Simulation summary

| compound | symmetry | case | method | remark | result |
|---|---|---|---|---|---|
| SiO surface species on a TaSi$_{2}$(10-12) slab with silicon termination | - | - | rev-vdW-DF2 | this method missed its lab check | E$_{ads}$ (negative if bound) -2.68 eV; energy of formation from H$_{2}$O(g), SiH$_{4}$(g) and H$_{2}$(g) -1.38 eV |
| dissociative ionization of gas-phase FeI(CO)$_{2}$ by electron impact to give Fe(CO)$_{2}$⁺ + I + 2e⁻ | - | - | ωB97M-V//ωB97X-D3(BJ) | not checked against measurements | thermochemical threshold at 0 K 9.31 eV |
| model structure 3 for the SiO$_{2}$-on-Si(001) system | - | Si atom (bonded to 1 O at 1.64 Å and 3 Si at 2.32 to 2.35 Å; 3.0 Å from the defect's centre; 2.4 Å into the Si from the interface) at a regular Si-Si bond with added H (charge 0; spin moment 1 μB; 0.5 Å into the Si from the interface) in a stack | PBEsol ΔSCF on HSE06 geometries | atoms' shifts narrowly missed their lab check; one small model of the interface; the mean of any spin-split line; the passivant doesn't stay bonded at the defect; the named bond stays whole, and another breaks; the frozen core made Si's shifts 12% too large in test molecules | Si 2p core-level shift relative to the same atom in the defect-free structure 0.03 eV |
| aqueous cleavage of the Si-O bond of SiH3-OSiH3 (a cluster model of hydrogen silsesquioxane) by acid hydrolysis with H3O⁺ | - | 3 further explicit waters, etchant at 1 mol/L, associative path | ωB97M-V/C-PCM//B3LYP-D4 | this method missed its lab check; no saddle was found, so a constrained structure stands in for it; in ωB97M-V/SMD it lies below a neighboring minimum, so is no barrier from that side; probably too high, as the hydronium must stay beside the bond | Gibbs energy of activation Δ‡G for TS1 measured from the isolated reactants (formation of the Si-O bond, 25 °C) 82.3 kJ mol⁻¹ |
| germanium (Ge) | - | $\mathrm{S_{Ge}}$, neutral, 1e20 defects/cm³ | r2SCAN + T-matrix and Boltzmann transport | this method missed its lab check; rough, as its electronic state depends on the k-points; sensitive to a small gap between the defect's levels | suppression of the phonon thermal conductivity at 300 K 46 %; additional thermal resistivity at 300 K 14 m K/kW |
| hydroxylated monoclinic HfO$_{2}$ (-111) facet with 2.3 terminal OH and 2.3 μ-OH groups per nm² | - | O atom (in C5MoO5; bonded to C; O-C 1.14 Å; one of 2 alike) of the adsorbed product of the step Mo(CO)6 → Mo(CO)5* + CO, coverage 0.76 per nm² | r2SCAN ΔSCF on r2SCAN+rVV10 geometries | not checked against measurements; the product may have lower forms | core-level O 1s binding-energy shift (relative to O bonded to C in gaseous hexacarbonylmolybdenum) -1.14 eV; initial-state part of the O 1s shift (relative to O bonded to C in gaseous hexacarbonylmolybdenum) -0.15 eV; final-state (screening) part of the O 1s shift (relative to O bonded to C in gaseous hexacarbonylmolybdenum) -0.99 eV |
| amorphous indium gallium zinc oxide with an atomic ratio of In:Ga:Zn = 1:3:2 | - | O atom (bonded to 2 Ga and 1 Zn; to 1 Ga and 2 Zn without the defect; 2.62 Å from the defect) at an O vacancy holding one H (charge -1; as H on metal; the missing O was bonded to 1 In, 1 Ga and 1 Zn; nearest metals Zn at 1.5 Å, Ga at 1.6 Å, In at 2.4 Å, Ga at 3.1 Å and Zn at 3.3 Å) | LAK on r2SCAN geometries | such values missed their lab check; a learned potential made the glass; the structure isn't a minimum in HSE06; metals trap two of the electrons, and in HSE06 such forms are almost never as stable as charge +1 | ¹⁷O C_Q 5.38 MHz |
| wurtzite-type GaN with lithium substituted on 12.5% and niobium on 12.5% of the cation sites | - | stress-free, one quasi-random Ga36Li6Nb6N48 cell | r2SCAN+rVV10 | - | effective coordination number (ECN) of Ga 3.8; average bond length of Ga 1.939 Å; effective coordination number (ECN) of Nb 3.8; average bond length of Nb 1.957 Å; effective coordination number (ECN) of Li 3.7; average bond length of Li 2.021 Å |
| wurtzite-type Al$_{0.75}$Sc$_{0.25}$N with magnesium substituted on 4.17% and hafnium on 4.17% of the cation sites | - | stress-free, one quasi-random Al32Sc12Hf2Mg2N48 cell, single domain | LDA | not checked against measurements | C$_{11}$ 310 GPa; C$_{12}$ 154 GPa; C$_{13}$ 138 GPa; C$_{33}$ 204 GPa; C$_{44}$ 99 GPa |
| zirconium dioxide (ZrO$_{2}$) | P4$_{2}$/nmc, No. 137 | $\mathrm{S_{O}}$ | G₀W₀@r2SCAN + r2SCAN relaxation energies | the host's gap may be too narrow; not converged with the cell's size; not checked against measurements | charge-state transition level (+2/0) referenced to the VBM 2.55 eV |
| one added water molecule (whole or as two hydroxyls) in amorphous Ga-Zn oxide (Ga:Zn = 1:5) | - | at a site beside a void where it rests at charge 0 as two hydroxyls, with O bonded to Ga at 1.83 Å, Zn at 1.89 Å, and O bonded to Zn at 1.97 Å, Zn at 2.07 Å, Fermi level at the conduction band minimum, against water vapour | HSE06 (relaxed in HSE06) | a learned potential made the glass; not checked against measurements, and a related check on crystals missed; without dispersion; one site in one model; includes a lasting rearrangement of the glass | charged-state formation energy (q = 0) -0.73 eV |
| Cu$_{2}$O(100) with 5.6 bridging OH per 100 Å² (model for the native oxide on copper) | - | reaction Zr(NMe2)4 → Zr(NMe2)3* + NMe2* (with further changes of bonds; Zr(NMe2)4 = tetrakis(dimethylamido)zirconium), 1.43 nm² cell | r2SCAN+rVV10 | not checked against measurements; other bonds change too | energy change from isolated reactants to adsorbed products, surface annealed -2.19 eV |
| gaseous Bi(OMe)2 | - | name: dimethoxobismuth | ωB97M-V//ωB97X-D3(BJ) | - | E(cation//cation) − E(cation//neutral) -0.57 eV; negative-ion energy change on relaxing from the neutral's geometry -0.20 eV |
| theta-aluminum oxide | - | $\mathrm{v_{Al}}$, charge -2, spin 1/2, on the Al site with 4 O at a mean 1.77 Å, about Cs symmetry, nucleus: Al with 4 O at 1.75 to 1.77 Å, 4.31 Å from the atom with the most spin, mean of 2 alike | HSE06 | the isotropic part lacks core polarization | smallest-magnitude principal component of A(²⁷Al) 0.33 MHz; aluminum-27 A-tensor principal value ranked second by magnitude 0.39 MHz; principal ²⁷Al hyperfine coupling of largest magnitude 1.44 MHz |
| removal of one chlorine atom from an isolated ZrHCl$_{3}$ molecule to leave ZrHCl$_{2}$ | - | - | ωB97M-V//ωB97X-D3(BJ) | not checked against measurements | 0 K bond dissociation energy 5.06 eV |
| amorphous-phase ZrF$_{4}$ | - | reaction Zr* + F* + CH4(g) → Zr(CH3)* + HF(g) at a top Zr atom (originally bonded to 6 F), 1.39 nm² cell | HSE06-D3(BJ)//r2SCAN+rVV10 | not checked against measurements; one site of one small amorphous model | ΔE of ligand uptake 2.30 eV |